Simulation summary

formula; symmetry; case; theory; V/N [Å³/atom]
In6NP2As3; P3m1; -; MACE-MPA-0 (machine-learned potential); 26.2
Ca₄HfN₄; P1̄; (100) in-plane biaxial strain of -2%; r2SCAN; 16.5
GaAl₂As₃; Cm; -; r2SCAN; 22.8
AuAgMg₂; Fm3̄m; -; PBE; 18.1
HfTaN₂; P6̄m2; ε_[0001] = +0.5%, uniaxial; PET-OMAD-S (machine-learned potential); 10.9
ScTaO₄; Cmc2₁; -; SevenNet-0 (machine-learned potential); 13.1
Cu₄Sn₄AsP₃; P4̄3m; -; r2SCAN; 20.9
Na₂PdBr₃Cl; Amm2; -; r2SCAN; 26.9